First-principles data

formula	symmetry	functional	result
AgAuZn3	#63	DFT-r2SCAN	plasma frequency 6.08 eV; Fermi velocity v_F (rms) 9.52 ×10⁵ m/s; resistivity–mean free path product (ρλ) 13.4 ×10⁻¹⁶ Ω m²; minimum plasma energy ħω_p 5.40 eV; largest principal plasma frequency 6.51 eV; resistivity × MFP along the best axis 12.3 ×10⁻¹⁶ Ω m²
Ga2O8V3	#15	r2SCAN+U	energy separation between the spin-up and spin-down valence band maxima 0.09 eV; opposite-spin conduction band edge above the CBM 0.75 eV